{"compound": "Al–N bond cleavage in Al(OH)2(H2O)-NHAl(OH)2(H2O) (a cluster model of AlN) by HF2⁻ in aqueous solution", "system": "3 further explicit waters, etchant at 1 mol/L, a path on which the metal first binds the new group", "method": "ωB97M-V/C-PCM//B3LYP-D4", "remark": "this method missed its lab check; includes the metal's uptake of water; the metal may hold too few waters; forms with a further bridge, which can be much lower, were left out", "ΔG(separated reactants → reactant complex) at 25 °C [kJ mol⁻¹]": 0.3, "ΔG of TS1 for Al-F bond formation at 25 °C with respect to the separate reactants [kJ mol⁻¹]": 27.3, "ΔG(INT1) at 25 °C relative to separated reactants (scissile bond intact, incoming non-water ligand coordinated to the metal) [kJ mol⁻¹]": -39.3, "ΔG‡(TS2) with respect to the separated reactants for Al–F bond formation at 25 °C [kJ mol⁻¹]": 9.4, "second-intermediate free energy referenced to the free reactants (bond not yet broken, entering group other than water bonded to the metal, 25 °C) [kJ mol⁻¹]": -71.8, "free energy of the third transition state (Al-N bond breaking) with respect to the isolated reactants at 25 °C [kJ mol⁻¹]": -38.6}
{"compound": "Si–N bond cleavage by aqueous HF2⁻ in the silicon nitride cluster model Si(NHSiH3)(NH2)2-NHSiH3", "system": "3 further explicit waters, etchant at 1 mol/L, associative path", "method": "r2SCAN-D4/SMD//B3LYP-D4", "remark": "this method missed its lab check", "ΔG(separated reactants → reactant complex) at 25 °C [kJ mol⁻¹]": 13.3, "ΔG of TS1 for Si-F bond formation at 25 °C with respect to the separate reactants [kJ mol⁻¹]": 24.3, "relative free energy ΔG of the adduct IM1 at 25 °C (separated reactants taken as zero) [kJ mol⁻¹]": -31.9, "TS2 free energy vs. free reactants (2 H transfers, 25 °C) [kJ mol⁻¹]": 21.9, "Gibbs free energy of the second intermediate (adduct) relative to the separated reactants at 25 °C [kJ mol⁻¹]": 22.1, "free energy of adduct intermediate IM3 with respect to the isolated reactants at 25 °C [kJ mol⁻¹]": 29.1}
{"compound": "aqueous cleavage of the Si-O bond of SiH2(SiH3)-OH (a cluster model of silicon) by F⁻", "system": "3 further explicit waters, etchant at 1 mol/L, associative path", "method": "ωB97M-V/SMD//B3LYP-D4", "remark": "this method missed its lab check", "ΔG(separated reactants → reactant complex) at 25 °C [kJ mol⁻¹]": 19.9, "ΔG of the adduct intermediate with respect to the separate reactants at 25 °C [kJ mol⁻¹]": 30.0, "G_rel of the product complex (25 °C, reference: infinitely separated reactants) [kJ mol⁻¹]": 31.3}
{"compound": "aqueous cleavage of the Si-O bond of C6H18O3Si3 (SMILES C[Si]1(C)O[Si](C)(C)[O:2][Si:1](C)(C)O1, between its mapped atoms) by acid hydrolysis with H3O⁺", "system": "3 further explicit waters, etchant at 1 mol/L, associative path", "method": "ωB97M-V/SMD//B3LYP-D4", "remark": "this method missed its lab check; probably too high, as the hydronium must stay beside the bond", "ΔG(separated reactants → reactant complex) at 25 °C [kJ mol⁻¹]": 32.8, "relative Gibbs energy of TS1 (Si-O bond forming and H transfer, 25 °C, separated reactants taken as zero) [kJ mol⁻¹]": 90.7, "relative free energy ΔG of the adduct IM1 at 25 °C (separated reactants taken as zero) [kJ mol⁻¹]": 84.7, "Gibbs free energy of the second intermediate (adduct) relative to the separated reactants at 25 °C [kJ mol⁻¹]": 83.1, "G(TS2) − G(separated reactants) for Si–O bond breaking with H transfer at 25 °C [kJ mol⁻¹]": 86.4, "G_rel of the product complex (25 °C, reference: infinitely separated reactants) [kJ mol⁻¹]": 44.7}
{"compound": "Si–O bond cleavage in Si(OH)3-OSi(OH)3 (a cluster model of SiO2) by OH⁻ in aqueous solution", "system": "no further explicit waters, etchant at 1 mol/L, associative path", "method": "LC-ωPBE-D3(BJ)/SMD//B3LYP-D4", "remark": "this method missed its lab check; with so few waters the separated reactants lie too high, so the etchant seems too reactive", "ΔG(separated reactants → reactant complex) at 25 °C [kJ mol⁻¹]": -62.8, "relative Gibbs energy of TS1 (Si-O bond forming and H transfer, 25 °C, separated reactants taken as zero) [kJ mol⁻¹]": -26.3, "ΔG of the adduct intermediate with respect to the separate reactants at 25 °C [kJ mol⁻¹]": -49.1, "ΔG(isolated reactants → transition state 2) for cleavage of the Si–O bond at 25 °C [kJ mol⁻¹]": -25.7, "G_rel of the product complex (25 °C, reference: infinitely separated reactants) [kJ mol⁻¹]": -50.9}
{"compound": "water attack on cluster-modeled GeO2 (Ge(OH)3-OGe(OH)3) with Ge-O bond rupture in aqueous solution", "system": "3 further explicit waters, in pure water, associative path", "method": "ωB97M-V/C-PCM//B3LYP-D4", "remark": "this method missed its lab check", "ΔG(separated reactants → reactant complex) at 25 °C [kJ mol⁻¹]": 1.1, "relative free energy ΔG of the adduct IM1 at 25 °C (separated reactants taken as zero) [kJ mol⁻¹]": 33.0, "Gibbs free energy of the second intermediate (adduct) relative to the separated reactants at 25 °C [kJ mol⁻¹]": 51.4, "free energy of adduct intermediate IM3 with respect to the isolated reactants at 25 °C [kJ mol⁻¹]": 23.5, "ΔG(isolated reactants → Ge–O cleavage TS4) at 25 °C [kJ mol⁻¹]": 29.4, "G_rel of the product complex (25 °C, reference: infinitely separated reactants) [kJ mol⁻¹]": 15.0}
{"compound": "the aqueous oxidation of the Si-Si bond of Si(SiH3)F2-SiH3 (a cluster model of silicon) by ClO⁻", "system": "3 further explicit waters, etchant at 1 mol/L, multistep oxidation", "method": "r2SCAN-D4/SMD//B3LYP-D4", "remark": "this method missed its lab check", "ΔG(separated reactants → reactant complex) at 25 °C [kJ mol⁻¹]": 31.4, "ΔG of the adduct intermediate with respect to the separate reactants at 25 °C [kJ mol⁻¹]": -19.9, "Gibbs energy of the second transition state relative to the separated reactants (Si-O forms, Si-Si breaks and O-Cl breaks, 25 °C) [kJ/mol]": -21.6, "G_rel of the product complex (25 °C, reference: infinitely separated reactants) [kJ mol⁻¹]": -496.5}
{"compound": "the aqueous cleavage of the Ge-N bond of Ge(OH)3-NHGe(OH)3 (a cluster model of the oxidised surface of a nitride of Ge) by HF with H3O⁺", "system": "3 further explicit waters, etchant at 1 mol/L, its parts already together, associative path", "method": "ωB97M-V/SMD//B3LYP-D4", "remark": "this method missed its lab check", "ΔG(separated reactants → reactant complex) at 25 °C [kJ mol⁻¹]": 10.2, "ΔG of TS1 for Ge-F bond formation at 25 °C with respect to the separate reactants [kJ mol⁻¹]": 12.6, "ΔG of the adduct intermediate with respect to the separate reactants at 25 °C [kJ mol⁻¹]": -32.3, "ΔG(isolated reactants → transition state 2) for cleavage of the Ge–N bond at 25 °C [kJ mol⁻¹]": 0.9, "G_rel of the product complex (25 °C, reference: infinitely separated reactants) [kJ mol⁻¹]": -45.2}